Calculated properties

amorphous HfO2 with 6.7 OH/nm², reaction [C8H17O3P]H* + HfCp(NMe2)3 → [C8H17O3P]Hf(C5H5)(NMe2)2* + HNMe2 (HfCp(NMe2)3 = (cyclopentadienyl)tris(dimethylamido)hafnium) at a full inhibitor layer of octylphosphonic acid (bound by OctPO3H2 + OH* → PC8H17O3* + H* + H2O; 5.0 per nm²), less one molecule per cell,, 1.19 nm² periodic slab model / r2SCAN+rVV10 (remark: not checked against measurements; from a constrained structure, not a true saddle; one patch of a glass that a learned potential made; the reference layer relaxed to a lower form) / transition-state energy (relative to the separated reactants) 3.96 eV / activation barrier (from the adsorbed state) 4.74 eV